First-principles data

When the reaction [C2H5O]* + HfCl4 → Cl* + [C2H5O]HfCl3 at a full inhibitor layer of ethanol (bound by EtOH + OH* → C2H5O* + H2O; 5.9 per nm²), less one molecule per cell, on amorphous HfO$_2$ surface with an OH density of 6.7 nm⁻² (lateral cell area: 1.19 nm²) is calculated with HSE06-D3(BJ)//r²SCAN+rVV10 (remark: not checked against measurements; from a constrained structure, not a true saddle; one patch of a glass that a learned potential made; the top may be a constrained point on the way into the layer), the E$_{TS}$ − E(separated reactants) is -0.73 eV. When a C atom (in C3H9Si; bonded to 3 H and Si, and to W of the surface; one of 2 alike) of reacted SiMe3Cl (split into C3H9Si (on W) and Cl (on W)) on bare W(110) surface (adsorbate coverage of 0.88 per nm²) is calculated with PBEsol ΔSCF on r²SCAN+rVV10 geometries (remark: its lab check passed, but had no case like this; other products may be lower), the BE(C 1s) relative to the Fermi edge with single-line experimental calibration is 283.96 eV. We ran RPBE on rescaled rev-vdW-DF2 geometries on substitutional Ga at the Ta site 1.2 Å below the Si-terminated TaSi$_2$(10$\bar{1}$2) surface (Ga displaced from the lattice site after relaxation) (remark: the same calculation in rev-vdW-DF2 missed its lab check on pure metals) and found that its reaction energy of Ga-for-Ta substitution by GaH$_3$ gas, with 3/2 H$_2$(g) and solid Ta as by-products is 0.55 eV and its segregation energy ΔE$_{seg}$ referenced to a like site 4.2 Å beneath the surface (negative values favour this site) is -2.14 eV. We ran LDA on lanthanum-doped HfO$_2$, antipolar orthorhombic phase (Pbca), 12.5% of cation sites doped, 3.12% of oxygen sites vacant as compensation (no applied stress, one SQS realization with cell contents Hf$_{28}$La$_4$O$_{62}$) (remark: not checked against measurements) and found that its shortest pseudocubic lattice parameter is 5.012 Å, its intermediate edge length of the pseudocubic cell is 5.094 Å and its max(a$_{pc}$, b$_{pc}$, c$_{pc}$) is 5.225 Å.